With r2SCAN+rVV10, we obtain for Cd6Te5S (space group Cm) a modulus of rigidity (G) of 14 GPa and an elastic modulus of 38 GPa.

With DFT (r2SCAN), we obtain for Co6Ni5Te2 (space group P4mm) a modulus of rigidity (G) of 69 GPa and an elastic modulus of 179 GPa.

Calculations on Sr2Y3O3N2 (space group I4/mmm) with r2SCAN+rVV10 yield a modulus of rigidity (G) of 89 GPa and an elastic modulus of 217 GPa.

Calculations on Lu2Mg3O6 (space group Cmc21) with DFT (r2SCAN) yield a modulus of rigidity (G) of 86 GPa and an elastic modulus of 219 GPa.

Calculations on Hf6Ti3C2N6 (space group P-31m) with DFT (r2SCAN) yield a modulus of rigidity (G) of 157 GPa and an elastic modulus of 388 GPa.

With r2SCAN+U, we obtain for Mg2ZrV2O6 (space group Pnma) a modulus of rigidity (G) of 94 GPa and an elastic modulus of 234 GPa.

With DFT-PBEsol, we obtain for Y10Ga2TeS7 (space group Pm) a modulus of rigidity (G) of 51 GPa and an elastic modulus of 127 GPa.

Calculations on lanthanum oxide (La3O4) (space group R-3m) with DFT (r2SCAN) yield a modulus of rigidity (G) of 49 GPa and an elastic modulus of 129 GPa.

With DFT (r2SCAN), we obtain for YNb3O6 (space group P6322) a modulus of rigidity (G) of 108 GPa and an elastic modulus of 268 GPa.

With r2SCAN+rVV10, we obtain for bismuth manganese telluride (Bi10MnTe7) (space group C2/m) a modulus of rigidity (G) of 20 GPa and an elastic modulus of 51 GPa.

With DFT (r2SCAN), we obtain for magnesium zirconium nitride (Mg2Zr3N5) (space group C2/m) a modulus of rigidity (G) of 157 GPa and an elastic modulus of 379 GPa.

Calculations on yttrium scandium zirconium oxide (YSc3Zr10O26) (space group P-1) with r2SCAN+rVV10 yield a modulus of rigidity (G) of 101 GPa and an elastic modulus of 263 GPa.